{"compound": "trigonal Cd₂Mg₄S₅Se", "space_group": "P3m1, no. 156", "system": "shear strain of +3% between the [112̄0] and [0001] directions", "method": "HSE06", "average electron effective mass [m_e]": 0.26}